formula & symmetry & system & functional & remark & result \\
\hline
CuSn$_{2}$ & I4/mcm, #140 & on the lattice of AgSn2 & DFT (PBEsol) & without LO-TO splitting & highest zone-center phonon 96 cm⁻¹ \\
AuBiTe2 & R-3m & - & GAM & - & formation energy 0.02 eV per atom \\
Ta$_{4}$Mn & P-1, #2 & - & DFT (PBEsol) & - & volume 16.2 Å³ per atom \\
MgPdF$_{6}$ & Fm-3m, #225 & - & evGW0@PBEsol & - & calculated smallest direct gap 5.982 eV \\
BeZnTe$_{2}$ & P-4m2, #115 & -0.8% uniaxial strain along [110] & DFT (PBEsol) & - & volume 24.9 Å³ per atom \\
Ba$_{4}$Mg$_{2}$BiAsSb$_{2}$ & Pm, #6 & - & DFT (PBEsol) & without LO-TO splitting & highest zone-center phonon 261 cm⁻¹ \\
Cu$_{2}$GeS$_{3}$ & Imm2, #44 & -2.25% uniaxial strain along [010], other dimensions held & MACE-MPA-0 (machine-learned potential) & - & lowest optical phonon at the zone centre (negative if imaginary) 67.60 cm⁻¹ \\
Mg2Ni3PdAl2 & I4mm & - & DFT (PBEsol) & - & longitudinal speed of sound in a polycrystal 5.565 km/s; transverse speed of sound in a polycrystal 2.829 km/s; elastic Debye temperature 398.5 K \\